DFT results

Crystal, Space group, Case, Theory, Result
SrMg₂P₂, #139, on the lattice of BaMg2P2, hybrid DFT (HSE06), mean NN distance 2.778 Å; Sr-site bond length averaged over the 20 nearest neighbours 3.830 Å
Ag₆SbPS₆, #146, -, PET-OMAD-S (machine-learned potential), elastic stiffness constant C44 8.10 GPa; Voigt-Reuss-Hill Poisson ratio ν_VRH 0.416; polycrystalline P-wave velocity 2.591 km s⁻¹; transverse elastic wave velocity in the polycrystal 0.982 km s⁻¹; elastic Debye temperature θD 120.8 K